DFT results

compound & space group & method & colour CIELAB (L*) & colour CIELAB (a*) & colour CIELAB (b*) & colour CIELAB (C*) \\
\hline
CaYNi4In2 & #25 & r²SCAN & 80 & 3 & 5 & 6 \\
CrSb2 & #58 & r²SCAN & 78 & 2 & -1 & 2 \\
Zr5Si3Sb & #193 & r²SCAN & 76 & 5 & 5 & 7 \\
Sc4GeAs2S & #10 & r²SCAN & 70 & 0.00 & 1 & 1 \\
ScIn & #123 & r²SCAN & 75 & -1 & -2 & 2 \\
Au8Ga3 & #65 & r²SCAN & 92 & -2 & 10 & 10 \\
Ca5GaBi6 & #12 & r2SCAN+rVV10 & 84 & -1 & 11 & 11 \\
Sc6SbAs2S3 & #12 & r²SCAN & 63 & 1 & -4 & 4 \\
Ti2CrCu & P4/mmm & r²SCAN & 77 & 1 & 3 & 3 \\
Hf2Mo3Si & P63/mmc & r²SCAN & 80 & 2 & -1 & 2 \\
Tl2AgHg2Br8 & #12 & r2SCAN+rVV10 & 47 & 1 & 1 & 1 \\
PrCo2B2C & #139 & r²SCAN & 80 & -3 & 3 & 4 \\
Ba2Pd4GaAs3 & #115 & r²SCAN & 77 & -3 & 32 & 32 \\
NbCo2Pd & #123 & r²SCAN & 86 & 0.00 & -2 & 2 \\
La3Cu4Au2 & #12 & r²SCAN & 79 & 17 & 13 & 21 \\
Sr2Cu4Zn5 & C2/m & r²SCAN & 89 & -2 & 9 & 9 \\
Mg3InSn2 & #65 & r²SCAN & 91 & -3 & 3 & 4 \\
Pd2Cu3Zn4 & #12 & r²SCAN & 88 & 2 & 22 & 22 \\
Y8Sb3PTe4 & #166 & r2SCAN+rVV10 & 61 & -4 & -4 & 5 \\
Ti6N & #162 & r²SCAN & 80 & -2 & 2 & 3 \\
MgNi5Ga2 & I4/mmm & r²SCAN & 79 & 0.00 & 7 & 7 \\
HfZr2Ru5Si2 & #127 & r²SCAN & 78 & 1 & 1 & 2 \\
Sc3Pt3Zn2 & #193 & r²SCAN & 79 & 2 & 11 & 11 \\
NbVMoRu & P4mm & r²SCAN & 83 & 0.00 & 3 & 3 \\